F on C's site next to Sc on Si's site in 4H-SiC in P63mc (4H polytype, charge +1, Cs symmetry, atom: the defect's F, with 2 Si and 1 Sc as neighbours) was studied in r2SCAN, where its on-site force constant (stiffest axis, with all other atoms held) equals 11.9 eV/Å², its on-site force constant (middle axis, with all other atoms held) equals 5.41 eV/Å² and its on-site force constant (softest axis, with all other atoms held) equals 3.86 eV/Å².